Calculations on VTaCSi [P-3m1, trigonal] with rMS-RPBEl yield a DOS near E_F (about ±0.4 eV) of 0.427 states/eV per atom.
With DFT-PBEsol, we obtain for the (110) surface plane of RhInBi [F-43m, cubic] (t_film = 6.8 Å) a surface energy σ of 0.8 J/m².
With DFT-r2SCAN, we obtain for the (100) surface plane of YPd₂Si [Pnma, orthorhombic] (t_film = 7.3 Å) a mean nearest-neighbour distance of 2.552 angstrom, a geometric slab thickness excluding atomic radii of 5.888 angstrom and a shortest nearest-neighbor distance of 2.409 angstrom.
With DFT-PBEsol, we obtain for the (100) surface plane of Cd₂ZnSeTe₂ [I-4m2, tetragonal] (t_film = 4.4 Å) a surface energy σ of 0.3 J/m².
With DFT-PBEsol, we obtain for Zn substituting for Mn in Mn2Co5Ni [Cmmm] (1 in 8) (remark: doubtful) a DOS near E_F (about ±0.4 eV) of 1.328 states/eV per atom, a spin polarization near the Fermi level of 45.11 %, a cell spin magnetic moment of 0.712 Bohr magnetons and a maximum local spin moment of 2.563 Bohr magnetons.
Calculations on the (100) surface of RbMgSb [P4/nmm] (21.8 Å film) with HSEsol+SOC yield an ionisation energy of 3.6 eV.
With DFT-HSE06, we obtain for Cs₁₀AgAuO₄Te₂ [I4/mmm, tetragonal] (remark: doubtful) a hole conductivity effective mass (directional harmonic mean) of 1.794 mₑ.
Calculations on a neutral Al vacancy (4-fold site) in SrAl3Si [I4mm] (45-atom cell) with DFT-r2SCAN yield a mean outward NN displacement Δr around the defect of -0.032 angstrom and a maximum host-atom displacement Δr_max of 0.189 angstrom.